First-principles data

compound & space group & case & functional & remark & ΔH$_{f}$ [eV per atom] \\
\hline
CdHgAs4 & F222 & - & DFT-HSE06 & doubtful: it includes the strain energy of another functional's geometry & -0.08 \\
LaAg2AlPb & I4mm & 3 + 3 superlattice & DFT-PBEsol & - & -0.31 \\
Pb$_{3}$SnSe$_{2}$Te$_{2}$ & Cm, No. 8 & - & DFT-PBEsol & - & -0.42 \\
Pd$_{2}$Pt$_{2}$CoNi & P2$_{1}$/m, No. 11 & periodic 2/2 multilayer & DFT-PBEsol & - & -0.05 \\
TaIr & P4/mmm, No. 123 & - & vdW-DF-C09 & doubtful: it includes the strain energy of another functional's geometry & -0.61 \\
Nb$_{2}$V$_{2}$PdIn & Cmmm, No. 65 & periodic 1/1 multilayer & DFT-PBEsol & - & -0.11 \\
HfZrTi$_{2}$Te$_{8}$ & P2/m, No. 10 & periodic 1/1 multilayer & r²SCAN-L & doubtful: it includes the strain energy of another functional's geometry & -0.88 \\
CsNaZn2As2 & P4mm & - & rSCAN & doubtful: it includes the strain energy of another functional's geometry & -0.49 \\